Calculated properties

When Fe2Co2B (Pmmn) is calculated with r2SCAN, the density is 7.96 g/cm³, the energy above competing phases is 28 meV/atom, the cohesive energy is 5.21 eV/atom and the states at Fermi level is 0.33 per eV per atom.

When Ti3VN4 (Pm-3m) is calculated with r2SCAN-L, the volume is 9.4 Å³ per atom.

We ran r2SCAN on SrScRhS4 (Pnma) and found that its theoretical least direct gap is 1.00 eV.

When Co2Hf2NbN5 (Cmc21) is calculated with r2SCAN, the volume is 11.2 Å³ per atom.

When Ni2WAl (P-1) is calculated with r2SCAN, the density is 10.87 g/cm³, the energy above competing phases is 84 meV/atom, the cohesive energy is 5.52 eV/atom and the states at Fermi level is 0.46 per eV per atom.

We ran r2SCAN on CoZn2In (P42/mnm) and found that its theoretical band gap is 0.00 eV.

When ZrSnGe2 (P63/mmc) is calculated with r2SCAN, the formation energy is -0.17 eV per atom.

We ran r2SCAN+rVV10 on TiSiOF6 (P21) and found that its density is 2.88 g/cm³, its energy above competing phases is 19 meV/atom and its cohesive energy is 5.46 eV/atom.

When a (10-12)-oriented YHg2 surface (P6/mmm) is calculated with r2SCAN, the work function is 3.33 eV.

When FeGa3O6 (P-6m2) is calculated with r2SCAN+rVV10, the volume is 10.2 Å³ per atom.

We ran r2SCAN on Ti2ReAl (Cmcm) and found that its magnetic moment is 0.00 μB per atom.

When GdFe3Si2 (P6/mmm) is calculated with r2SCAN, the bulk modulus is 134 GPa.

When Sn2VO5 (P-1) is calculated with r2SCAN+U+rVV10, the formation energy is -2.01 eV per atom.

We ran r2SCAN on Mo2MnRu3Zn2 (Pn-3m) and found that its volume is 14.0 Å³ per atom.

When a (105)-oriented Ni4Pd surface (I4/mmm) is calculated with r2SCAN+rVV10, the surface energy is 2.15 J/m².

When Sr2Th4H13 (Pmm2) is calculated with r2SCAN, the bulk modulus is 76 GPa.

We ran r2SCAN on Cr2InC (P63/mmc) and found that its density is 7.07 g/cm³, its cohesive energy is 4.26 eV/atom and its states at Fermi level is 0.34 per eV per atom.

We ran r2SCAN on LiAl2NbO6 (R3) and found that its volume is 9.5 Å³ per atom.

When Ru2SO6 (P212121) is calculated with r2SCAN+rVV10, the volume is 11.6 Å³ per atom.

When SrV3In5 (Ibca) is calculated with r2SCAN, the formation energy is -0.21 eV per atom.

When PaCo2 (I41/amd) is calculated with r2SCAN, the density is 11.93 g/cm³, the energy above competing phases is 217 meV/atom, the cohesive energy is 5.28 eV/atom and the states at Fermi level is 0.69 per eV per atom.

We ran r2SCAN on GdSc3O6 (Ibca) and found that its density is 5.02 g/cm³, its energy above competing phases is 48 meV/atom and its cohesive energy is 7.10 eV/atom.

When quartz-type boron orthophosphate is calculated with r2SCAN, the magnetic moment is 0.00 μB per atom.

We ran r2SCAN+U on Co3B7O13I (R3c) and found that its formation energy is -2.28 eV per atom.